Computed values

[HISS] CoPt5 in No. 189, (10-10) surface plane, 16.4 Å film: electron work function = 5.06 eV
[PBEsol] IrCo in R-3m, (0001) surface, 8.3 Å film: electron work function = 5.59 eV
[LDA] Nb4WMo5 in P4/mmm, (110) surface, 6.8 Å film: electron work function = 4.52 eV
[WC] NbMo in P4/nmm, (100) surface, 4.5 Å film: electron work function = 4.46 eV
[PBEsol] Eu2PBr in R-3m, (10-10) surface, 4.9 Å film: electron work function = 2.22 eV
[r2SCAN] BaPdAs in No. 187, (11-20) surface plane, 4.3 Å film: electron work function = 3.47 eV
[HSE06] In2Ga4Te5Se, As_Te defect (site 3 of 5) in a sheet, 1 in 15 (remark: doubtful): electron work function = 5.41 eV
[GAM] Ca2Ir2In, (100) film, about 10 Å thick (on the ordered crystal's own axes), with Ba for the outermost Ca: electron work function = 2.28 eV
[rev-vdW-DF2] SrAu2Al2 in No. 139, (100) surface plane, 4.3 Å film: electron work function = 3.75 eV
[r2SCAN] Ir3Pt in No. 139, (100) surface plane, 7.7 Å film: electron work function = 5.69 eV
[AM05] LaPtAuSi2 in No. 129, (100) surface plane, 8.6 Å film: electron work function = 3.89 eV
[r2SCAN] Ag2Al in No. 129, (100) surface plane, 8.6 Å film: electron work function = 4.11 eV
[r2SCAN] LaZnSi in No. 187, (11-20) surface plane, 10.4 Å film: electron work function = 3.44 eV
[r2SCAN] rhombohedral NdOF in R-3m, (0001) surface, 19.5 Å film (remark: doubtful: the run may have ended in a false, metastable or unconverged electronic or spin state): electron work function = 4.42 eV
[TM] TiNbWAl in No. 99, (110) surface plane, 9.2 Å film: electron work function = 4.72 eV
[r2SCAN] HfAg3 in No. 129, (100) surface plane, 9.6 Å film: electron work function = 3.71 eV
[MS-B86bl] SrCa2Au3 in P4/mmm, (101) surface, 3.4 Å film: electron work function = 2.94 eV
[PBEsol] Mg4La2PtAg in No. 38, (010) surface plane, 11.0 Å film: electron work function = 3.30 eV
[HSE06] Ag2TeI4 in No. 87, (100) surface plane, 4.0 Å film: electron work function = 5.97 eV
[HSE12] Ba3Pd2Ga2 in Immm, (100) surface, 10.9 Å film: electron work function = 2.48 eV
[SOGGA] U2Fe2Sn in No. 127, (100) surface plane, 7.2 Å film: electron work function = 3.26 eV
[r2SCAN] NiAgIn2 in No. 44, (010) surface plane, 10.8 Å film (remark: doubtful: the cell's symmetry or starting geometry may have kept it from a lower structure): electron work function = 4.23 eV
[PBEsol] Hf2Nb2CN2 in Imm2, (010) surface, 4.5 Å film: electron work function = 3.10 eV
[PBEsol] Ag5Al2 in No. 166, (10-11) surface plane, 12.5 Å film: electron work function = 4.36 eV